Simulation summary

revPBE predicts that GeZr2O6 in Immm (remark: doubtful: it includes the strain energy of another functional's geometry) has a formation energy of -2.3 eV per atom.